First-principles data

Compound & Space group & System & Functional & Result \\
\hline
CoAl2 & Fm-3m & - & DFT (r2SCAN) & atomic volume 14.7 A^3/atom \\
TiNiSi₂ & Pmmm & keeping the TiPtSi₂ lattice & DFT (PBEsol) & mean nearest-neighbor separation 2.599 Å; average nearest-neighbor distance at the 12-coordinate Ni site 2.712 Å \\